{"compound": "GeNi2O4", "space_group": "Fd-3m", "method": "r2SCAN+U+rVV10", "G [GPa]": 92, "Young's modulus of elasticity [GPa]": 240}